First-principles data

| Compound | System | Functional | Remark | ΔE relative to on-surface Cl [eV] |
|---|---|---|---|---|
| subsurface interstitial Cl under the Si-terminated NbSi2(10-12) surface | 1.0 Cl atoms/nm², most stable site up to 2.15 Å deep | RPBE on rescaled rev-vdW-DF2 geometries | the same calculation in rev-vdW-DF2 missed its lab check on pure metals; a host atom moved far off its site; metastable, as a structure with a displaced host atom lies over 1 eV lower; reference state: a host atom moved far off its site | 6.66 |